First-principles data

- Zn2CdMg2Se5 [Imm2]: r2SCAN+rVV10 density ρ 4.57 g/cc, energy relative to competing phases 21 meV atom⁻¹, energy of cohesion 3.23 eV per atom
- Al9GaNi6Tb2 [P6/mmm]: DFT-PBEsol density ρ 6.05 g/cc, D(E_F) 0.34 per eV per atom
- Sn5BaRb12I12 [P3m1]: DFT (r2SCAN) density ρ 3.85 g/cc, energy relative to competing phases 27 meV atom⁻¹, energy of cohesion 2.84 eV per atom, D(E_F) 0.07 per eV per atom
- BiAgBaSe3 [P2_1/m]: r2SCAN+rVV10 density ρ 6.69 g/cc, energy relative to competing phases 8 meV atom⁻¹, energy of cohesion 3.71 eV per atom
- Sb4Se5S [P2_1/m]: r2SCAN+rVV10 density ρ 5.52 g/cc, energy relative to competing phases 0 meV atom⁻¹, energy of cohesion 3.07 eV per atom
- NbZr3N4 [Pm-3m]: DFT (r2SCAN) density ρ 7.49 g/cc, energy relative to competing phases 80 meV atom⁻¹, energy of cohesion 7.05 eV per atom, D(E_F) 0.39 per eV per atom
- InSiTe3 [R-3]: r2SCAN+rVV10 density ρ 5.58 g/cc, energy relative to competing phases -39 meV atom⁻¹, energy of cohesion 3.29 eV per atom
- Ruddlesden-Popper Al2La2SrO7 [I4/mmm]: DFT (r2SCAN) density ρ 6.09 g/cc, energy relative to competing phases 8 meV atom⁻¹, energy of cohesion 6.57 eV per atom
- Ag2CaSi2 [Pmma]: DFT (r2SCAN) density ρ 5.42 g/cc, energy relative to competing phases 62 meV atom⁻¹, energy of cohesion 3.68 eV per atom, D(E_F) 0.33 per eV per atom
- SiPS [Pbam]: DFT (r2SCAN) density ρ 2.41 g/cc, energy relative to competing phases 80 meV atom⁻¹, energy of cohesion 4.05 eV per atom
- B6TeO12 [R-3]: DFT (r2SCAN) density ρ 3.31 g/cc, energy relative to competing phases 40 meV atom⁻¹, energy of cohesion 6.03 eV per atom
- WB6O12 [R-3]: DFT (r2SCAN) density ρ 2.73 g/cc, energy relative to competing phases 73 meV atom⁻¹, energy of cohesion 6.59 eV per atom
- NdTeSe [P4/nmm]: r2SCAN+rVV10 density ρ 7.04 g/cc, energy relative to competing phases 62 meV atom⁻¹, D(E_F) 0.20 per eV per atom
- PtK2H4 [P4/mmm]: DFT (r2SCAN) density ρ 3.69 g/cc, energy relative to competing phases 16 meV atom⁻¹, energy of cohesion 2.86 eV per atom
- Cs3AgAl4O8 [Cmcm]: DFT (r2SCAN) density ρ 4.75 g/cc, energy relative to competing phases 13 meV atom⁻¹, energy of cohesion 5.24 eV per atom
- AuSe [P21/c]: r2SCAN+D4 density ρ 10.14 g/cc, D(E_F) 0.107 per eV per atom
- ZrTi2Nb2In [P4mm]: DFT (r2SCAN) density ρ 6.99 g/cc, energy relative to competing phases 78 meV atom⁻¹, energy of cohesion 5.13 eV per atom, D(E_F) 0.95 per eV per atom
- ZnMgGe2As4 [Pc]: r2SCAN+rVV10 density ρ 4.75 g/cc, energy relative to competing phases 24 meV atom⁻¹, energy of cohesion 3.25 eV per atom
- Mo2O11P2 [Cm]: r2SCAN+U density ρ 3.53 g/cc, energy relative to competing phases 18 meV atom⁻¹
- KP3 [R3]: DFT (r2SCAN) density ρ 1.93 g/cc, energy relative to competing phases 45 meV atom⁻¹, energy of cohesion 3.16 eV per atom
- Gd2CuTiO6 [P21/m]: r2SCAN+U density ρ 7.42 g/cc, energy relative to competing phases 26 meV atom⁻¹
- CuCsS2 [Cmcm]: DFT (r2SCAN) density ρ 3.06 g/cc, energy relative to competing phases 57 meV atom⁻¹, energy of cohesion 3.33 eV per atom
- In2ZnCsP3 [Ama2]: DFT (r2SCAN) density ρ 4.70 g/cc, energy relative to competing phases -18 meV atom⁻¹, energy of cohesion 2.91 eV per atom
- ZnMg2As2 [I4_1/acd]: DFT (r2SCAN) density ρ 3.91 g/cc, energy relative to competing phases 59 meV atom⁻¹, energy of cohesion 2.68 eV per atom
- Ni2ErP2 [I4/mmm]: DFT (r2SCAN) density ρ 8.44 g/cc, energy relative to competing phases -6 meV atom⁻¹, D(E_F) 0.28 per eV per atom
- Hf5ReOs4 [R-3m]: DFT-PBEsol density ρ 18.19 g/cc, D(E_F) 0.24 per eV per atom
- SrGe2O5 [Cmce]: DFT (r2SCAN) density ρ 5.68 g/cc, energy relative to competing phases 19 meV atom⁻¹, energy of cohesion 5.21 eV per atom
- V2Al4O11 [P-1]: r2SCAN+D4 density ρ 2.76 g/cc, energy relative to competing phases 102 meV atom⁻¹
- CuAu-type PtNi: DFT (r2SCAN) density ρ 16.06 g/cc, energy relative to competing phases -14 meV atom⁻¹, energy of cohesion 5.27 eV per atom, D(E_F) 1.00 per eV per atom
- GaMg2Li [Fm-3m]: DFT (r2SCAN) density ρ 2.88 g/cc, energy relative to competing phases 3 meV atom⁻¹, energy of cohesion 2.16 eV per atom, D(E_F) 0.22 per eV per atom
- Ge5Te4I [R-3m]: r2SCAN+rVV10 density ρ 6.16 g/cc, energy relative to competing phases 139 meV atom⁻¹, energy of cohesion 3.14 eV per atom, D(E_F) 0.41 per eV per atom
- MgNa3P [P-3m1]: DFT (r2SCAN) density ρ 1.35 g/cc, energy relative to competing phases 84 meV atom⁻¹, energy of cohesion 2.04 eV per atom, D(E_F) 0.24 per eV per atom